Simulation summary

crystal	case	theory	net spin on the atom (in its Voronoi cell) [electrons]
monoclinic HfO₂	Sn substitutional on Hf adjacent to a W substitutional on Hf, charge -2, spin 1, about C1 symmetry, nucleus: Sn with 4 O at 2.16 to 2.47 Å, part of the defect, 3.25 Å from the atom with the most spin	DD-PBE0 on HSE06 geometries	0.003